DFT results

Mn-Zn-Al compound Mn2ZnAl (P4/mmm), (1 1 0) surface plane, 3.8 Å thick | GGA-PBE | density of states within about 0.2 eV of the Fermi level 0.965 states/eV per atom | spin polarisation near the Fermi level -51.74 % | largest spin moment on one atom 3.382 μB
delafossite AgInO2 (R-3m), neutral In vacancy, 28-atom cell, from the pure elements | r²SCAN+D3(BJ) (remark: doubtful: it includes the strain energy of another functional's geometry) | defect formation energy 8.37 eV